First-principles data

Q: What does DFT-PBEsol give for Y2PtTe [R3m]?
A: The formation enthalpy is -1.26 eV/atom.

Task: estimate the DFT-HSE06 result for a neutral Si vacancy in TaNb4Cu4Si4 [I4/m] (26-atom cell, from the pure elements) (remark: doubtful: it includes the strain energy of another functional's geometry).
Answer: E_form 3.88 eV

Task: estimate the DFT-r2SCAN result for Br substituting for Se (next to 2 Cu and 2 Rh) in Cu2RhSe4 [P2/m] (1 in 16).
Answer: substitution energy E_sub -0.28 eV

Task: estimate the rMS-RPBEl result for a Pt2Ag(10-11) slab [P-3m1] (13.6 Å thick film) (remark: doubtful: it includes the strain energy of another functional's geometry).
Answer: surface energy σ 1.57 J/m^2

Q: What does optB86b-vdW give for the (010) surface of YMoN3 [P21/m] (7.3 Å film)?
A: The theoretical electronic band gap is 1.28 eV.

Q: What does MS1 give for Ta4GaTe2Se2S4 [Imm2]?
A: The formation enthalpy is -0.77 eV/atom.

Q: What does DFT-PBEsol give for a MgHf4N5(001) slab [I4/m] (8.9 Å thick film)?
A: The E_vac − EF is 2.02 eV.

Q: What does DFT-PBEsol give for a HgIn4As4Se(11-20) slab [R3m] (4.3 Å thick film)?
A: The ionization potential (IP) is 5.24 eV.

Q: What does DFT-PBEsol give for the (11-20) surface of KLi2AsBr6 [R-3] (13.4 Å film)?
A: The CBM depth below vacuum is 4.01 eV.

Task: estimate the DFT-r2SCAN result for the La_Zr defect (site 1 of 4) in Zr5Te6 [P-3m1] (sublattice concentration 1/15).
Answer: a 11.99 angstrom, cell parameter along the c axis 7.115 angstrom, average distance from the impurity site to the 6 nearest atoms 3.152 angstrom and lattice volume change on a per-atom basis 2.436 %

Task: estimate the DFT-PBEsol result for a ScHfAu4(010) slab [C2/m] (7.0 Å thick film).
Answer: density of states within about 0.2 eV of the Fermi energy 0.679 states/eV per atom

Task: estimate the DFT-HSE06 result for a MgCdZn2Te4(11-20) slab [P3m1] (4.4 Å thick film).
Answer: surface energy σ 0.20 J/m^2